Formula  Space group  Theory  Cell volume per atom [A^3/atom]
α-ReCsO₄  I4₁/amd, No. 141  DFT (r2SCAN)  21